[SCAN] MnCr6Al6 in Immm, on the lattice of MnCr6Ga6 (remark: doubtful): magnetic moment = 0.30 Bohr magnetons per atom
[PET-OMat-S (machine-learned potential)] MgMnPd6 in I4mm, No. 107: elastic modulus C44 = 72.88 GPa, polycrystalline Poisson's ratio ν (Hill average) = 0.350, longitudinal acoustic velocity (polycrystalline average) = 4.410 km s⁻¹, v_t (polycrystal) = 2.119 km s⁻¹, Debye temperature from elastic constants = 285.2 K